r2SCAN run on NaCaBe2(BO3)2F (space group Cc) finished: density ρ = 2.76 g/cm3, E_hull (compound itself excluded from the hull) = 13 meV atom⁻¹, cohesive energy of the solid = 6.10 eV/atom
r2SCAN run on Nb3Ca2LiO10 (space group P2_1/c) finished: density ρ = 4.30 g/cm3, E_hull (compound itself excluded from the hull) = 32 meV atom⁻¹, cohesive energy of the solid = 6.39 eV/atom
r2SCAN run on DyKTe2 (space group R-3m) finished: density ρ = 5.34 g/cm3, E_hull (compound itself excluded from the hull) = -151 meV atom⁻¹
r2SCAN run on In2AuDy (space group I4/mmm) finished: density ρ = 10.73 g/cm3, E_hull (compound itself excluded from the hull) = 28 meV atom⁻¹, total density of states (TDOS) at EF = 0.33 per eV per atom
r2SCAN run on AlZn2CuSe4 (space group I-42m) finished: density ρ = 5.03 g/cm3, E_hull (compound itself excluded from the hull) = 0 meV atom⁻¹, cohesive energy of the solid = 3.37 eV/atom
r2SCAN+rVV10 run on Cu2AgPS4 (space group Pmn2_1) finished: density ρ = 4.49 g/cm3, E_hull (compound itself excluded from the hull) = -2 meV atom⁻¹, cohesive energy of the solid = 3.75 eV/atom
r2SCAN run on Ga2MgLi3 (space group P6_3/mmc) finished: density ρ = 2.96 g/cm3, E_hull (compound itself excluded from the hull) = 48 meV atom⁻¹, cohesive energy of the solid = 2.27 eV/atom, total density of states (TDOS) at EF = 0.33 per eV per atom
r2SCAN run on Al2CrTi3 (space group Cmmm) finished: density ρ = 4.54 g/cm3, E_hull (compound itself excluded from the hull) = 45 meV atom⁻¹, cohesive energy of the solid = 4.41 eV/atom, total density of states (TDOS) at EF = 0.28 per eV per atom
r2SCAN run on CuRhCa (space group Ima2) finished: density ρ = 6.19 g/cm3, cohesive energy of the solid = 3.98 eV/atom, total density of states (TDOS) at EF = 0.316 per eV per atom
r2SCAN run on VWMnCo9 (space group R3m) finished: density ρ = 9.97 g/cm3, E_hull (compound itself excluded from the hull) = 152 meV atom⁻¹, cohesive energy of the solid = 4.79 eV/atom, total density of states (TDOS) at EF = 0.75 per eV per atom
r2SCAN run on SnAlPd14 (space group P4/mmm) finished: density ρ = 11.25 g/cm3, E_hull (compound itself excluded from the hull) = 20 meV atom⁻¹, cohesive energy of the solid = 4.31 eV/atom, total density of states (TDOS) at EF = 0.87 per eV per atom
PBEsol run on W2CaB6 (space group Immm) finished: density ρ = 8.49 g/cm3, E_hull (compound itself excluded from the hull) = 27 meV atom⁻¹, total density of states (TDOS) at EF = 0.30 per eV per atom
r2SCAN run on InPr4Ge3 (space group Pmm2) finished: density ρ = 6.84 g/cm3, E_hull (compound itself excluded from the hull) = 30 meV atom⁻¹, total density of states (TDOS) at EF = 0.55 per eV per atom
r2SCAN run on IrInO4 (space group P2/c) finished: density ρ = 8.72 g/cm3, E_hull (compound itself excluded from the hull) = 81 meV atom⁻¹, cohesive energy of the solid = 4.65 eV/atom, total density of states (TDOS) at EF = 0.37 per eV per atom
r2SCAN run on Au4MgSc3 (space group R-3m) finished: density ρ = 10.36 g/cm3, E_hull (compound itself excluded from the hull) = -5 meV atom⁻¹, total density of states (TDOS) at EF = 0.47 per eV per atom
PBEsol run on Bi2Au2Ca3 (space group Cmmm) finished: density ρ = 8.48 g/cm3, E_hull (compound itself excluded from the hull) = 20 meV atom⁻¹, total density of states (TDOS) at EF = 0.34 per eV per atom